Calculated properties

* amorphous InGaZnO4, H atom (neighbours Ga at 1.59 Å (which has 3 O), Zn at 2.18 Å (4 O); nearest O at 2.60 and 2.64 Å) at an O vacancy holding two H (charge 0; as two H on metals; the missing O was bonded to 1 In, 1 Ga and 1 Zn; nearest metals Ga at 1.9 Å, Zn at 2.3 Å, In at 2.5 Å, Ga at 2.8 Å and Ga at 3.1 Å): HSE06 on r2SCAN geometries (remark: such values missed their lab check, which had only other elements; a learned potential made the glass; includes a lasting rearrangement of the glass) quadrupole coupling C_Q of ²H 0.069 MHz, field-gradient asymmetry η 0.17